Simulation summary

At the DFT-PBE level, rhombohedral Li3V3NbO8 (No. 166) (remark: not the ground state) shows a mean atomic volume of 10.1 Å³ per atom.
According to DFT-PBEsol, a nanosheet of TiSSe (on the lattice of MoSSe) (remark: doubtful) has a WF of 5.66 eV.